Calculated properties

F6 Li2 V1 (space group P42/mnm), Zn incorporated on the Li sublattice, 1/8 substitution by PBEsol → total spin moment per cell 5 μB, maximum local spin moment 1.069 μB
Bi1 K1 S1 Te1 (space group R3m), P incorporated on the Te sublattice, 1/7 substitution by r2SCAN → total spin moment per cell 0.997 μB, maximum local spin moment 0.098 μB
Al1 N3 Ti4 (space group P63/mmc), Ca incorporated on the Ti sublattice (3-fold site), 12.5% Ca-doped by r2SCAN (remark: doubtful: the moment doesn't fit the electron count, so bands are partly filled on this k-mesh) → total spin moment per cell 0.765 μB, maximum local spin moment 0.199 μB
Ga1 In3 Se3 Te1 (space group Pmn21), neutral Se antisite on the Ga site, periodic cell with 32 atoms by rVV10 → total spin moment per cell 1 μB, maximum local spin moment 0.357 μB